Within ωB97M-V//PBE0-D3(BJ), gaseous IrCl4 (remark: a ground state's spin is unsure) is found to have an energy of the doublet relative to the quartet of 17.3 kJ/mol.

Within one-shot HSE06 on r2SCAN+rVV10 orbitals and geometries, a substrate-free Hf0.5Zr0.5O2 film with a thickness of 6 cation layers, cut parallel to the (100) plane of the polar Pca21 crystal (polar axis c, Hf and Zr in alternate planes, 2×1 cell, bare) (remark: not checked against measurements) is found to have a surface energy (mean of both faces) of 1.42 J m⁻², an energy difference E − Em (m: bulk monoclinic P21/c phase) of 443.4 meV per cation and an E_rel of the parent crystal (reference: bulk monoclinic P21/c) of 66.1 meV per cation.

Within r2SCAN on r2SCAN+rVV10 geometries, a surface Al atom (bonded to 3 N, and to O of the adsorbate; level with the adsorbate-free surface's top heavy atom) beside intact adsorbed acetic acid on bare, unpassivated (10-10) AlN (coverage 1.08 per nm²) (remark: at best metastable, as a reacted form is lower) is found to have a ground-state q_Bader(Al) of 2.42 e and a final-state partial charge on Al from Bader analysis, including the charge of the core hole of 2.73 e.

Within RPBE + transition-state theory with r2SCAN vibrations, ZrSi [Cmcm, No. 63] (0.2 at.% excess Si) (remark: the same calculation in r2SCAN missed its lab check on diffusion in compounds; a lower path may exist) is found to have an Ea of the net-transport (non-tracer) diffusivity of Zr along b at 300 °C of 3.58 eV, a log10 of the mass-transport (non-tracer) diffusion coefficient of Zr along the b axis in cm²/s at 100 °C of -53.0, a log10 of the mass-transport (non-tracer) diffusion coefficient of Zr along the b axis in cm²/s at 300 °C of -36.1 and a log10 of the mass-transport (non-tracer) diffusion coefficient of Zr along the b axis in cm²/s at 400 °C of -31.4.

Within transition-state theory on r2SCAN+rVV10, the reaction O-H* + Hf(NMe2)4 → O-Hf(NMe2)3* + HNMe2 (Hf(NMe2)4 = tetrakis(dimethylamido)hafnium) at a full inhibitor layer of tris(dimethylamino)(methyl)silane (bound by SiMe(NMe2)3 + H* → SiC5H15N2* + C2H7N; 1.4 per nm²) on a-SiO2 with a surface OH coverage of 4.1 per nm² (1.45 nm² cell, gas at 10 Pa) (remark: not checked against measurements; one patch of a glass that a learned potential made; the slab has a lower form; with estimated vibrations) is found to have a log₁₀ of the net reaction rate per surface site (s⁻¹) at 150 °C, side reactions ignored of -2.3, a log₁₀ of the net reaction rate per surface site (s⁻¹) at 250 °C, side reactions ignored of -3.0 and a log₁₀ of the net reaction rate per surface site (s⁻¹) at 350 °C, side reactions ignored of -3.4.

Ag at the Ga position in InGaZnO4 [P2/m, No. 10] (Ga and Zn ordered in rows, charge -1, spin 1/2, about Cs symmetry, nucleus: Ga with 5 O at 1.90 to 1.97 Å, 3.08 Å from the atom with the most spin) was studied in DD-PBE0 on HSE06 geometries (remark: the isotropic part lacks core polarization), where its Fermi contact term for ⁶⁹Ga equals -30.5 MHz and its Ga-69 dipolar hyperfine constant A_dip (A∥ = A_iso + 2A_dip) equals 0.43 MHz.

Within HSE06+rVV10 on r2SCAN+rVV10 geometries, Ni adatom on free-standing 1H-WSe2 monolayer with a W monovacancy (remark: the same calculation in r2SCAN+rVV10 missed its lab check; the saddle is unconfirmed) is found to have an ETS − E_free atom for penetration through the sheet of -6.13 eV and a ΔETS for passing through the sheet (ref. adatom on pristine sheet) of -4.34 eV.

Within r2SCAN+rVV10, oxygen-deficient B-doped rutile TiO2 (2 Ti-site B and 1 O vacancy in 8 f.u.) (lowest arrangement found, stress-free, space group P1) (remark: not checked against measurements; the rutile cell is probably only metastable) is found to have a computed bandgap energy of 2.72 eV.

Within RPBE//r2SCAN+rVV10, the reaction HfCl4 → HfCl3* + Cl* (dissociative adsorption) on clean (111) surface of Cu (0.88 nm² cell) (remark: r2SCAN+rVV10 missed its lab check on barriers) is found to have an energy barrier measured from the adsorbed state of -0.04 eV, a transition state energy with respect to the isolated reactants of 0.82 eV, a reverse barrier of 0.10 eV and an Ea,overall (largest energy increase from any state to a later one) of 0.86 eV.

the loss of one H atom from adsorbed CH3NC(CH)O to the Ru(10-11) surface, leaving CH3NC(C)O* and H* was studied in rev-vdW-DF2, where its r(C···H) of the scissile bond in the transition structure equals 1.49 Å, its absolute value of the transition-state imaginary frequency, frozen slab equals 730 1/cm, its Bader charge on the adsorbate in the transition state (net) equals -0.95 e and its ZPE(TS) − ZPE(reactant state) equals -0.18 eV.

Within transition-state theory on RPBE with r2SCAN+rVV10's prefactor, a single Ir adatom at an A step (with a square microfacet), with Cu in every second site of its edge, of Ir(111) (remark: the same calculation in r2SCAN+rVV10 missed its lab check on barriers; the added element's arrangement is assumed; the prefactor is assumed, and may be tenfold off) is found to have an exchange-mediated step-descent rate per path, 25 °C of 640000 s⁻¹, an exchange-mediated step-descent rate per path, 100 °C of 1.4e+07 s⁻¹, an exchange-mediated step-descent rate per path, 250 °C of 4.7e+08 s⁻¹ and an exchange-mediated step-descent rate per path, 400 °C of 3.3e+09 s⁻¹.

Within r2SCAN-D4/SMD//B3LYP-D4, the aqueous cleavage of the Si-C bond of Si(OH)3-CH2SiH3 (a cluster model of SiC or SiCO) by acid hydrolysis with H3O⁺ (4 further explicit waters, etchant at 1 mol/L, direct path with no adduct) (remark: this method missed its lab check; the change with temperature is unreliable; probably too high, as the hydronium must stay beside the bond) is found to have a decadic logarithm of the Eyring–Polanyi rate per bond in s⁻¹ at 80 °C with etchant at 1 mol dm⁻³ of -9.9 and a decadic logarithm of the Eyring–Polanyi rate per bond in s⁻¹ at 160 °C with etchant at 1 mol dm⁻³ of -7.6.

Ru diffusion by exchange with a vacancy in NiSi [Pnma, No. 62] (on Ni's site, paired with a vacancy of Ni, axes b < a < c) was studied in r²SCAN (remark: this method missed its lab check), where its activation energy for diffusion with a frozen-in vacancy concentration equals 2.87 eV.

Within r²SCAN, an O atom (bonded to 1 In, 1 Ga and 2 Zn; 3.46 Å from the defect) at an O vacancy (charge 0; the missing O was bonded to 2 Ga and 1 Zn; nearest metals Ga at 1.3 Å, Ga at 1.7 Å, Zn at 2.3 Å, Ga at 3.1 Å and Zn at 3.1 Å) in amorphous oxide with a metal composition of In:Ga:Zn = 1:3:6 (remark: not checked against measurements; a learned potential made the glass; with the core hole its sign may differ) is found to have an initial-state oxygen 1s core-electron binding energy minus its mean value in the film without defects of 0.27 eV and an O 1s binding energy shift without final-state effects, relative to the same atom in the absence of the defect of -0.10 eV.

the gas-phase reaction Sc(iPr)3 → Sc(iPr)2 + iPr was studied in a collision-limit estimate on ωB97M(2)//PBE0-D3(BJ) (remark: not checked against measurements), where its maximum possible log10 k∞ at 200 °C, k∞ in s⁻¹ equals -9.5, its maximum possible log10 k∞ at 300 °C, k∞ in s⁻¹ equals -4.4 and its maximum possible log10 k∞ at 400 °C, k∞ in s⁻¹ equals -0.8.

Within HSE06 on r2SCAN geometries, Al-doped SiGe (F-43m, 6.25% of Si sites substituted, 1.5×10²¹ cm⁻³) (ordered alloy, periodic array of neutral dopants, at the undoped r2SCAN lattice, no spin-orbit coupling) (remark: this method missed its lab check) is found to have a computed doped-minus-undoped band gap difference using the host-like band edges of -0.098 eV.

Within r2SCAN+rVV10//rev-vdW-DF2, MoO(OH)(ads) → MoO2(ads) + H(ads) on Si-terminated Mo3Si(110) (remark: the same calculation in rev-vdW-DF2 missed its lab check) is found to have a transition-state energy relative to the adsorbed reactant of 1.03 eV.

the gas-phase reaction AsH2(OtBu) → AsH2 + OtBu was studied in ωB97M(2)//PBE0-D3(BJ) (remark: not checked against measurements), where its bond dissociation enthalpy at 298 K equals 281.9 kJ/mol.

Within BEEF-vdW on rescaled rev-vdW-DF2 geometries, one Mo-for-Si substitution 4.4 Å deep in tetragonal MoSi2(112) with Si termination (remark: the same calculation in rev-vdW-DF2 missed its lab check on pure metals) is found to have a substitution energy of Mo for Si relative to bulk Mo and bulk Si of 2.24 eV.

An O atom (bonded to 3 Al at 1.76 to 1.87 Å; 1.2 Å into the amorphous Al2O3 from the interface) in a stack of amorphous Al2O3 on single-layer WSe2 was studied in PBEsol ΔSCF on HSE06+D3(BJ) geometries (remark: atoms' shifts narrowly missed their lab check; one small model of the interface), where its EB − ⟨EB⟩ for O 1s (average taken inside the amorphous Al2O3) equals 0.05 eV, its initial-state contribution to the O 1s core-level shift relative to the mean line inside the amorphous Al2O3 equals 0.42 eV and its final-state (relaxation) component of the O 1s chemical shift referenced to the mean peak position inside the amorphous Al2O3 equals -0.37 eV.

dissociative electron ionisation of an isolated WF2(NH2) molecule giving neutral WF(NH2), F⁺ and 2 outgoing electrons was studied in CCSD(T)//ωB97X-D3(BJ) (remark: not checked against measurements; a ground state's spin is unsure), where its thermochemical threshold at 0 K equals 23.07 eV.

self-trapped holes (peroxide, charge state +2) in amorphous In-Ga-O (In:Ga = 1:5) (on atoms within a few Å of an O site at the top of the valence band, originally bonded to Ga at 1.82 Å, Ga at 2.07 Å, In at 2.08 Å, Fermi level at the conduction band minimum, against the perfect film) was studied in DD-PBE0 (remark: a learned potential made the glass; not checked against measurements, and a related check on crystals missed; one site in one model), where its defect formation energy, q = +2 equals 5.68 eV.

Within RPBE//r2SCAN+rVV10, initially bare wurtzite ZnO(10-10), after adsorbing 0.7 HBr per nm² (1.34 nm² cell) is found to have a vacuum potential energy step change from the unmodified surface, relative to the deep-slab potential of 0.12 eV.

the CHCCH2O adsorbate on Co(0001) was studied in r2SCAN+rVV10//rev-vdW-DF2 (remark: the same calculation in rev-vdW-DF2 missed its lab check), where its formation energy referenced to gas-phase CH4, H2O and H2 equals 3.21 eV.

Within ωB97M-V//ωB97X-D3(BJ), the gas-phase dissociation NiCp(OH) → NiCp + OH (remark: not checked against measurements) is found to have a BDE at 0 K of 3.94 eV.

the post-reaction complex of the ligand exchange PtCl2(CO)2 + AlH(CH3)2 → PtHCl(CO)2 + Al(CH3)2Cl in the gas phase (singlet) was studied in r2SCAN-D4//ωB97X-D3(BJ) (remark: not checked against measurements), where its H − H(separated reactants) at 298 K equals -213.4 kJ/mol.

Within HSE06-D3(BJ)//r2SCAN+rVV10, the reaction OH* + HCOOH → O2CH* + H2O on a-HfO2 with a surface OH coverage of 6.7 per nm² (1.19 nm² cell) (remark: not checked against measurements; one patch of a glass that a learned potential made) is found to have a ΔE, separated reactants → adsorbed products of -1.52 eV, a ΔE, separated reactants → separated products of -0.47 eV and a desorption energy of the gaseous by-product of 1.05 eV.

the gas-phase reaction Ir(EtCp)(cod) + HF → IrF(cod) + EtCpH (cod: 1,5-cyclooctadiene) was studied in transition-state theory on ωB97M-V//PBE0-D3(BJ) (remark: not checked against measurements; the saddle lies below the separated products; the barrier from the reactants' complex may be much higher), where its decadic logarithm of the rate per molecule (s⁻¹) at T = 200 °C with 100 Pa of the co-reactant equals -11.1, its decadic logarithm of the rate per molecule (s⁻¹) at T = 300 °C with 100 Pa of the co-reactant equals -7.4 and its decadic logarithm of the rate per molecule (s⁻¹) at T = 400 °C with 100 Pa of the co-reactant equals -5.9.

Within r2SCAN-D4//PBE0-D3(BJ), the gas-phase reaction Ga(iPr-fmd)3 → Ga(iPr-fmd)2 + iPr-fmd (iPr-fmd: N,N'-diisopropylformamidinato) (remark: not checked against measurements) is found to have a bond dissociation enthalpy at 298 K of 336.4 kJ/mol.

wurtzite GaN with 18.8% Zn on the cation sublattice compensated by V_N on 6.25% of N sites (stress-free, one quasi-random Ga39Zn9N45 cell, lowest unconstrained path found for polarization reversal in 48 formula units) was studied in r²SCAN (remark: not checked against measurements), where its switching barrier Eb equals 91.0 meV per formula unit.

Within r²SCAN, near-interfacial oxygen vacancy in the HfO2/GaN(0001) system (2.5 Å into the amorphous HfO2 from interface 1, the Ga face, (0001), of GaN against HfO2, at a site bonded to 3 Hf) (remark: one site in one model; a metastable level in HSE06; the defect moves or rebonds away from this site; the same calculation in HSE06 missed its lab check) is found to have a Fermi level position above the GaN VBM where the stable charge state changes between +1 and 0 of 2.26 eV.

Within HSE06 (partly with r2SCAN force constants) + T-matrix and Boltzmann transport, W at the Ga position in β-Ga2O3 (octahedral Ga site, charge +3, no free-carrier scattering, 1e20 defects/cm³, 300 K, relaxation-time approximation) (remark: the same calculation in r2SCAN missed its lab check on dopants that give free carriers; the defect's scattering is probably a little low; the change in the bonds probably reaches beyond the atoms calculated) is found to have a frequency at which the cumulative κL reaches 50% of its total of 2.3 THz and a phonon mean free path Λ corresponding to a normalized cumulative thermal conductivity of 50% of 25 nm.